Computed values

- Rh3Si2Te4 (Pbca): r2SCAN+rVV10 net magnetic moment 0.00 μB per atom
- GeS (Pca21): vdW-DF3-opt2 net magnetic moment 0.00 μB per atom
- Sr2TmTaO6 (P2_1/c): r²SCAN (remark: 4f moments left out) net magnetic moment 0.00 μB per atom
- Na2Pb2S3 (I2_13): r²SCAN net magnetic moment 0.00 μB per atom
- lithium aluminum diselenide (LiAlSe2) (Pna2_1): r²SCAN net magnetic moment 0.00 μB per atom
- Bi2MgS4 (Cm): r2SCAN+rVV10 net magnetic moment 0.00 μB per atom
- CsZnInF6 (Imma): r²SCAN net magnetic moment 0.00 μB per atom
- O1-cobalt(IV) oxide: r2SCAN+U net magnetic moment 0.00 μB per atom
- Rh3Zn2Ge (Cmmm): r²SCAN net magnetic moment 0.00 μB per atom
- Cs2Ge2O3 (I2_13): r2SCAN+rVV10 net magnetic moment 0.00 μB per atom
- RaBaH4 (Pmc2_1): rev-vdW-DF2 net magnetic moment 0.00 μB per atom
- Y2O2(SO4) (C2/c): r²SCAN net magnetic moment 0.00 μB per atom
- KTlZn2F6 (Fm-3m): r²SCAN net magnetic moment 0.00 μB per atom
- Ca3AsBr3 (Pm-3m): r2SCAN+rVV10 net magnetic moment 0.00 μB per atom
- holmium oxide fluoride (HoOF) (P-43m): r²SCAN (remark: 4f moments left out) net magnetic moment 0.00 μB per atom
- cubic sodium chlorate: r²SCAN net magnetic moment 0.00 μB per atom
- potassium lead chloride (KPb2Cl5) (I4/mcm): r2SCAN+rVV10 net magnetic moment 0.00 μB per atom
- Rb2B9C2N7 (Cmcm): r²SCAN net magnetic moment 0.00 μB per atom
- Ca4Bi2O (I4/mmm): r2SCAN+rVV10 net magnetic moment 0.00 μB per atom
- Au2Pb (Fd-3m): r²SCAN net magnetic moment 0.00 μB per atom
- LaRhAs (P6_3/mmc): r²SCAN net magnetic moment 0.00 μB per atom
- BaTh4Pt5 (Cmcm): r2SCAN+rVV10 net magnetic moment 0.00 μB per atom
- ErCuSb2 (P4/nmm): r²SCAN (remark: 4f moments left out) net magnetic moment 0.00 μB per atom
- Tm2Ni4InGa (Pmm2): GGA-PBEsol (remark: 4f moments left out) net magnetic moment 0.00 μB per atom
- 1T-Nb2CS2: r2SCAN+D4 net magnetic moment 0.00 μB per atom
- Ti5CuSn3 (P6_3/mcm): LDA net magnetic moment 0.00 μB per atom
- Be4Al5B11O28 (P2): r²SCAN net magnetic moment 0.00 μB per atom
- AgMgF4 (P2/m): r²SCAN (remark: the magnetic order is undecided) net magnetic moment 0.17 μB per atom
- BaAgSb (P63/mmc): r2SCAN+rVV10 net magnetic moment 0.00 μB per atom
- La2Rh2Pb (Cmmm): r²SCAN net magnetic moment 0.00 μB per atom
- CsHoAl4C4 (P-3m1): r²SCAN (remark: 4f moments left out) net magnetic moment 0.00 μB per atom
- Mg7(HPO4)4(PO4)2 (P-1): r²SCAN net magnetic moment 0.00 μB per atom